Simulation summary

Task: estimate the r2SCAN result for LiPa9O20 in P-1.
Answer: lithium electric field gradient (V_zz) 0.02 ×10²¹ V/m²

Q: What does r2SCAN give for CeCuAsH in P-3m1, trigonal?
A: The CIELAB lightness L* is 74, the a* is 1, the b* value is 2 and the metric chroma C*_ab is 2.